{"compound": "Au2ZnGeS4", "space_group": "I-42m", "system": "on the lattice of Ag2ZnGeS4", "method": "DFT (PBEsol)", "remark": "without LO-TO splitting", "highest optical phonon frequency at Γ [cm-1]": 345}
{"compound": "PdAuCuSn₂", "space_group": "P3m1, #156", "method": "PET-OMat-S (machine-learned potential)", "remark": "without LO-TO splitting", "highest optical phonon frequency at Γ [cm-1]": 187}
{"compound": "Zn₃SnS₂Se₂", "space_group": "Cmmm, #65", "method": "DFT (PBEsol)", "remark": "without LO-TO splitting", "highest optical phonon frequency at Γ [cm-1]": 242}
{"compound": "AgBi₃O₆", "space_group": "P2/m, #10", "method": "DFT (PBEsol)", "remark": "without LO-TO splitting", "highest optical phonon frequency at Γ [cm-1]": 572}
{"compound": "half-Heusler MgPtSb", "space_group": "F-43m", "system": "+1% biaxial strain in the (110) plane, other dimensions held", "method": "HSE06 hybrid DFT", "remark": "without LO-TO splitting", "highest optical phonon frequency at Γ [cm-1]": 233}
{"compound": "BaAg₂GeSSe₃", "space_group": "P1, #1", "system": "+1% axial strain in the [100] direction", "method": "DFT (PBEsol)", "remark": "without LO-TO splitting", "highest optical phonon frequency at Γ [cm-1]": 358}
{"compound": "WPtNi₂", "space_group": "I4̄m2, #119", "method": "MACE-MPA-0 (machine-learned potential)", "remark": "without LO-TO splitting", "highest optical phonon frequency at Γ [cm-1]": 234}
{"compound": "K₂AgIrCl₆", "space_group": "P3̄m1, #164", "system": "-0.5% axial strain in the [11̄00] direction", "method": "DFT (PBEsol)", "remark": "without LO-TO splitting", "highest optical phonon frequency at Γ [cm-1]": 323}
{"compound": "W₂Cu", "space_group": "P3̄m1, #164", "method": "HISS+SOC", "remark": "without LO-TO splitting", "highest optical phonon frequency at Γ [cm-1]": 205}
{"compound": "BePbGe₂P₄", "space_group": "I4̄, #82", "system": "constrained to the BeCdGe₂P₄ lattice", "method": "HSE06 hybrid DFT", "remark": "without LO-TO splitting", "highest optical phonon frequency at Γ [cm-1]": 538}
{"compound": "TiCuAl₄", "space_group": "I4/mmm, #139", "method": "DFT-LDA", "remark": "without LO-TO splitting", "highest optical phonon frequency at Γ [cm-1]": 419}
{"compound": "SrCu₃O₄", "space_group": "Cmmm, #65", "system": "-1.5% axial strain in the [010] direction", "method": "MACE-MPA-0 (machine-learned potential)", "remark": "without LO-TO splitting", "highest optical phonon frequency at Γ [cm-1]": 522}
{"compound": "LiZrNO", "space_group": "P6̄m2, #187", "method": "DFT (PBEsol)", "remark": "without LO-TO splitting", "highest optical phonon frequency at Γ [cm-1]": 580}
{"compound": "IrGa", "space_group": "Pnma, #62", "method": "DFT (PBEsol)", "remark": "without LO-TO splitting", "highest optical phonon frequency at Γ [cm-1]": 258}
{"compound": "RbNaZn2P2", "space_group": "P4mm", "method": "PET-MAD-S 1.6 (machine-learned potential)", "remark": "without LO-TO splitting", "highest optical phonon frequency at Γ [cm-1]": 298}
{"compound": "Al4NP2As", "space_group": "Pmm2", "method": "PET-MAD-S 1.6 (machine-learned potential)", "remark": "without LO-TO splitting", "highest optical phonon frequency at Γ [cm-1]": 559}